{"formula": "the reaction COOH* → CO* + OH* on Si-terminated C54-TiSi2(111)", "xc": "harmonic transition-state theory on rev-vdW-DF2", "remark": "this method missed its lab check on barriers", "log10 kf(200 °C) in s⁻¹": 7.3, "log10 kf(300 °C) in s⁻¹": 8.5, "log10 kf(400 °C) in s⁻¹": 9.4, "log10 of the reverse rate constant in s⁻¹ at 300 °C, per site at unit coverages": -3.1}